Task: estimate the r2SCAN+rVV10 result for an interstitial B atom (B_i) in alpha-As2Te3 (remark: this charge state isn't settled).
Answer: dNN(B–As) at q = +3 2.05 Å, dNN(B–As) at q = +2 2.07 Å, dNN(B–As) at q = +1 2.05 Å and dNN(B–As) at q = -2 2.09 Å